| formula | space group | system | measured | method | remark | enthalpy of formation [eV per atom] |
|---|---|---|---|---|---|---|
| BaSrTi$_2$O$_6$ | No. 225 | - | - | DFT-PBEsol | - | -3.24 |
| ordered ZnS$_{0.75}$Se$_{0.25}$ | No. 6 | - | - | DFT-PBE | - | -0.85 |
| ScGaAl$_2$O$_6$ | No. 146 | - | - | SevenNet-0 (machine-learned potential) | - | -2.84 |
| rock-salt MgO | - | - | formation enthalpy = -601.49 kJ/mol (periclase, 298 K, calorimetry) | SevenNet-l3i5 (machine-learned potential) | doubtful: it includes the strain energy of another functional's geometry | -2.69 |
| TaNbN2 | Pmm2 | - | - | DFT-r2SCAN | doubtful: it includes the strain energy of another functional's geometry | -1.31 |
| Pb7S6Se | R3m | - | - | DFT-PBE | - | -0.39 |
| SrAu$_4$CTe | No. 160 | - | - | DFT-PBE | - | 0.26 |
| Ba2ZrPbO6 | P4/mmm | - | - | DFT-PBE | - | -2.43 |
| InVO4 | Cmmm | - | - | DFT-PBEsol | - | -1.93 |
| AgInSn$_2$ | No. 164 | - | - | WC | - | 0.05 |
| Sc5In2N7 | C2/m | C2/m order with 48% unlike pairs | - | PET-OMat-S (machine-learned potential) | - | -1.30 |
| Fe$_2$Pt$_3$Ni$_3$ | No. 115 | - | - | DFT-r2SCAN | doubtful: it includes the strain energy of another functional's geometry | -0.25 |
| AlGe2TaO6 | P4/mmm | - | - | MACE-MPA-0 (machine-learned potential) | - | -2.11 |
| Al$_3$PAs$_2$ | No. 156 | - | - | AM05 | doubtful: it includes the strain energy of another functional's geometry | -0.45 |
| InGe$_2$TaTe$_8$ | No. 8 | - | - | optB88-vdW | doubtful: it includes the strain energy of another functional's geometry | -0.10 |
| NaTlSe$_2$ | No. 119 | - | - | DFT-PBEsol | - | -0.26 |